Calculated properties

Crystal & Space group & System & Method & Remark & Result \\
\hline
TaVS5 & I4mm & at 8 GPa & SCAN & - & N(E) within ~0.2 eV of E$_F$ 0.432 states/eV per atom \\
monoclinic La2MnSnO6 & C2/m & +2% strain applied along the [100] axis & DFT (PBEsol) & - & unit-cell edge length a 10.18 Å; b 5.646 Å; c-axis length 5.734 Å; density 6.788 g/cm³; mean distance to the closest neighbouring atom 2.131 Å; smallest first-neighbour distance of tin 2.072 Å \\
monoclinic GeSi$_2$ & C2/m & under uniaxial strain of +3.6% in the [100] direction & GFN1-xTB (tight binding) & without LO-TO splitting & maximum zone-center phonon frequency (no LO-TO splitting) 424 1/cm \\
tetragonal ordered Sc$_{0.8}$In$_{0.2}$N & I4/mmm & - & DFT (PBE) & doubtful: it includes the strain energy of another functional's geometry & ΔE$_f$ -1.50 eV per atom \\